At the ωB97M-V/SMD//B3LYP-D4 level, the second transition state in the aqueous cleavage of the Sn-O bond of Sn(CH3)(OH)2-OSn(OH)2CH3 (a cluster model of a tin-oxo resist) by HF2⁻ with NH4⁺ (3 further explicit waters, etchant at 1 mol/L, its parts already together, a path on which the metal first binds the new group; at this point: Sn-F forms) shows a Sn-F Wiberg bond order (forming bond) of 0.07.